Calculated properties

- isolated zirconium in 3.2-nm-thick HfO$_2$ atop 1.6-nm-thick SiO$_2$: HSE06 trap levels in multiphonon rate equations with Poisson's equation common logarithm of the drift in threshold voltage in mV -0.535